According to r2SCAN+rVV10, Ir adatom on a free-standing 1T-HfSe2 monolayer containing a single top-layer Se vacancy (landing site for approach from below) (remark: this method missed its lab check) has an out-of-plane position relative to the sheet center plane of -1.16 angstrom.
At the r²SCAN level, Ir substituting for Ru at the unstable stacking fault for 1/3[-12-10] slip on (10-10) in Ru in P63/mmc (remark: not checked against measurements; the reference site may not be converged) shows a segregation energy at the site closest to the fault plane (negative = bound) of -0.015 eV.
At the LAK ΔSCF on r2SCAN geometries level, an O atom (neighbours Ga at 1.91 Å (which has 4 O), Zn at 2.08 Å (4 O), In at 2.25 Å (5 O), In at 2.31 Å (5 O); 2.26 Å from the defect) at an O vacancy (charge +2; the missing O was bonded to 1 In and 2 Ga; nearest metals In at 2.2 Å, Ga at 2.2 Å, Ga at 2.3 Å, In at 3.4 Å and Zn at 3.4 Å) in amorphous indium gallium zinc oxide with an atomic ratio of In:Ga:Zn = 2:3:1 (remark: not checked against measurements; a learned potential made the glass; without the cell's charged background, about 0.2 eV higher per unit of positive charge) shows an O 1s core-level shift (CLS) from the mean O binding energy in the pristine film of 0.51 eV.
At the optB86b-vdW on r2SCAN geometries level, Ni in solid solution in MoSi2 in I4/mmm (chemical-potential range limited by precipitation of the pure elements or by vacancies forming spontaneously, without other compounds as competing phases) (remark: the same calculation in r2SCAN missed its lab check; may not be converged with the cell's size; this route is in doubt) shows an equilibrium activation energy Q for diffusion via Mo vacancies in the Mo-rich limit, measured from its lowest-energy site of 10.46 eV, a Mo-rich equilibrium activation enthalpy of diffusion via V_Si, with its most stable site as the zero of energy of 2.33 eV, a Si-rich equilibrium activation enthalpy of diffusion via V_Mo, with its most stable site as the zero of energy of 7.77 eV and an equilibrium activation energy Q for diffusion via Si vacancies in the Si-rich limit, measured from its lowest-energy site of 3.78 eV.